According to rVV10, C4N5O3 (P-1, No. 2) (pressure: 4.5 GPa) has a DOS near EF (about ±0.4 eV) of 0.195 states/eV per atom.
At the DFT (PBEsol) level, C4H12I4N2 (P-1, No. 2) (pressure: 3 GPa) shows a min. optical phonon freq. at Γ (imag. as negative) of 48.32 1/cm.